Simulation summary

We ran rVV10 on TaCoSe5 (tantalum cobalt selenide) (Cmcm, No. 63) (under uniaxial strain of +1.5% in the [100] direction) and found that its DOS near EF (about ±0.4 eV) is 0.753 states/eV per atom, its E(ε) − E(0) is 1.634 meV atom⁻¹ and its σ_uniaxial (tensile > 0) is 1.560 GPa. When TaNb2Mn3 intermetallic (P4/mmm, No. 123) is calculated with DFT-PBEsol, the DOS near EF (about ±0.4 eV) is 0.460 states/eV per atom.